DFT results

We ran DFT (PBE) on LaAs [P63/mmc] (started as NiAs type) (remark: doubtful) and found that its density of states within about 0.2 eV of the Fermi energy is 0.094 states/eV per atom.
When TaNbRu₅Pt [Pmm2, No. 25] ((001)-plane biaxial strain: -2%) is calculated with DFT (PBEsol), the density of states within about 0.2 eV of the Fermi energy is 0.956 states/eV per atom, the strain energy per atom is 17.09 meV/atom and the average in-plane stress (tensile positive) is -9.098 GPa.
When TiMo3N4 [P-3m1] (-2% biaxial strain in the (0001) plane) is calculated with DFT (LDA), the density of states within about 0.2 eV of the Fermi energy is 0.376 states/eV per atom, the strain energy per atom is 19.41 meV/atom and the average in-plane stress (tensile positive) is -16.51 GPa.
When HfTi3Si2Ge2 [Pm] is calculated with DFT (PBE), the density of states within about 0.2 eV of the Fermi energy is 0.312 states/eV per atom.
When TaNb₂N₃ [Immm, No. 71] (at 2 gigapascals) is calculated with r2SCAN+rVV10, the density of states within about 0.2 eV of the Fermi energy is 0.439 states/eV per atom.
When CoNi2Cu2 [R3m] (+0.75% biaxial strain in the (0001) plane) is calculated with DFT (r2SCAN), the density of states within about 0.2 eV of the Fermi energy is 0.808 states/eV per atom, the spin polarization near EF is -60.30 %, the maximum local spin moment is 1.998 Bohr magnetons, the strain energy per atom is 1.614 meV/atom and the average in-plane stress (tensile positive) is 3.066 GPa.
We ran DFT (PBE) on Lu₃ScN [Pm3̄m, No. 221] (at 1.5 gigapascals) and found that its density of states within about 0.2 eV of the Fermi energy is 1.218 states/eV per atom.
When Si₂CGe [P3m1, No. 156] (-2.4% uniaxial deformation along [0001]) is calculated with DFT (r2SCAN), the density of states within about 0.2 eV of the Fermi energy is 0.167 states/eV per atom, the average band velocity magnitude at EF is 4.277 10⁵ m/s, the strain energy per atom is 8.704 meV/atom and the uniaxial tensile stress (negative in compression) is -7.788 GPa.
We ran DFT (r2SCAN) on ScZrCo₂In [Cmmm, No. 65] and found that its density of states within about 0.2 eV of the Fermi energy is 0.955 states/eV per atom.
We ran r2SCAN+rVV10 on Sn₂S₂SeTe [P3m1, No. 156] ((0001)-plane biaxial strain: +2%) and found that its density of states within about 0.2 eV of the Fermi energy is 0.187 states/eV per atom.
We ran DFT (PBEsol) on AgIn [P4/mmm] (-0.5% biaxial strain in the (100) plane) and found that its density of states within about 0.2 eV of the Fermi energy is 0.332 states/eV per atom, its average band velocity magnitude at EF is 11.93 10⁵ m/s, its strain energy per atom is 0.198 meV/atom and its average in-plane stress (tensile positive) is -0.071 GPa.
When antiperovskite La₃PbC is calculated with WC, the density of states within about 0.2 eV of the Fermi energy is 0.535 states/eV per atom.
When LiNbNCl [P6̄m2, No. 187] ((0001)-plane biaxial strain: +1.6%) is calculated with optB86b-vdW, the density of states within about 0.2 eV of the Fermi energy is 0.555 states/eV per atom.
When VTiCN [R3m, No. 160] is calculated with DFT (PBE), the density of states within about 0.2 eV of the Fermi energy is 0.430 states/eV per atom and the average band velocity magnitude at EF is 4.188 10⁵ m/s.
We ran DFT (PBEsol) on SrCo₂P₂ [I4/mmm, No. 139] and found that its density of states within about 0.2 eV of the Fermi energy is 0.717 states/eV per atom, its spin polarization near EF is 27.90 % and its maximum local spin moment is 0.313 Bohr magnetons.
We ran DFT (PBEsol) on LaY [R3̄m, No. 166] and found that its density of states within about 0.2 eV of the Fermi energy is 1.301 states/eV per atom and its average band velocity magnitude at EF is 3.341 10⁵ m/s.